optB88-vdW//rev-vdW-DF2 gives Ni(tmeda)Cl2 adsorbed on Ni/Si-terminated NiSi(010) (axes b < a < c) (tmeda: tetramethylethylenediamine) (remark: the same calculation in rev-vdW-DF2 missed its lab check; some starts fell apart, so it may be short-lived) an adsorption energy (negative if bound) of -3.05 eV and a formation energy (against Ni(s), CH4(g), NH3(g), HCl(g) and H2(g)) of 1.83 eV.
RPBE on r2SCAN geometries predicts that an Mo atom dissolved interstitially in amorphous WSi2 (geometry-optimized from the largest cavities, site average) (remark: the same calculation in r2SCAN missed its lab check; a learned potential made the glass; single hops understate the barrier to diffusion) has a barrier of the easiest single hop of 1.13 eV and a solution energy at the easiest hop's saddle (against bulk Mo) of 0.80 eV.
PBE0-D3(BJ)//ωB97X-D3(BJ) gives gaseous TiHCl⁻ (quartet, anion of: chlorohydridotitanium) (remark: a ground state's spin is unsure) an electronic energy of the doublet relative to the quartet of 0.26 eV.
LAK on r2SCAN geometries predicts that an O atom (bonded to 3 In; 3.28 Å from the defect) at an O vacancy (charge 0; the missing O was bonded to 3 In; nearest metals In at 1.8 Å, In at 1.8 Å, In at 2.5 Å, In at 3.4 Å and In at 3.7 Å) in am-In2O3 (remark: such values missed their lab check; a learned potential made the glass) has a quadrupole coupling C_Q of ¹⁷O of 3.96 MHz.
r2SCAN+rVV10//rev-vdW-DF2 predicts that the dissociation of SiCl3N(C(CH3)(NCH3))(CH3)* into Me-amd* and SiCl3* on Si-terminated CoSi2(111) (Me-amd: N,N'-dimethylacetamidinate) (remark: not checked against measurements; a lower, chelated state may have been missed) has a reaction energy (each species adsorbed separately) of -1.44 eV.
r2SCAN+rVV10//rev-vdW-DF2 gives the reaction CH3N(CH2)NH2* → CH3NCH2* + NH2* on Mo(110) (remark: the same calculation in rev-vdW-DF2 missed its lab check) an activation barrier from the adsorbed reactant of 0.46 eV.
HSE06 ΔSCF on r2SCAN+rVV10 geometries predicts that an Al atom (in C4H10Al; bonded to 2 C, and to 2 O of the surface) of the adsorbed product of the step O-H* + AlEt3 → O-AlEt2* + C2H6 on hydroxylated α-cristobalite SiO2(101) (single silanols, 4.9 OH/nm²) (adsorbate coverage of 0.61 per nm²) (remark: its lab check passed, but had no case like this; its calibration, in a metal, may not carry over; the product may have lower forms) has a core-level Al 2p3/2 binding energy (from the vacuum level of the adsorbate-free surface, calibrated to one measured line) of 78.62 eV.
RPBE//r2SCAN+rVV10 predicts that the etch step *Ir + *F → IrF(g) (the Ir is an adatom, and takes F from the terrace) on Ir(111) bearing 1.0 terrace F per nm² (in-plane supercell area: 1.02 nm2) (remark: not checked against measurements; the open-shell product is less sure) has a desorption energy of the gaseous product (from its lowest adsorbed form found) of 5.26 eV.